## WMoS4, sheet
DFT-PBE results
electron affinity χ: 4.14 eV

## CdMnCl4, atomically thin sheet, uniaxial strain εyy = +2%, y in-plane and ⊥ shortest lattice vector
PBE+U results
electron affinity χ: 3.67 eV

## ZnSnCl6, atomically thin sheet
DFT-PBEsol results
electron affinity χ: 4.77 eV

## GeSnSSe3, atomically thin sheet, using the TiSnSSe3 cell parameters
DFT-PBE results
remark: doubtful
electron affinity χ: 5.66 eV

## SnSSe, atomically thin sheet
DFT-PBEsol results
remark: doubtful
electron affinity χ: 5.76 eV

## BaSb2Te4, atomically thin sheet
DFT-PBEsol results
electron affinity χ: 4.56 eV

## TlGaSSe, sheet
DFT-PBEsol results
remark: doubtful
electron affinity χ: 5.14 eV

## GaS, sheet
PBE+SOC results
electron affinity χ: 3.71 eV

## Li3Ga2FeS6, atomically thin sheet
DFT-PBE results
remark: not the ground state
electron affinity χ: 6.01 eV

## Sc2Sb2SeS3Te2, atomically thin sheet
RPBE results
remark: doubtful
electron affinity χ: 4.47 eV

## ZrSe2, sheet
hybrid DFT (HSE06) results
electron affinity χ: 4.93 eV

## InTe, atomically thin sheet
HSE06@PBE results
electron affinity χ: 3.84 eV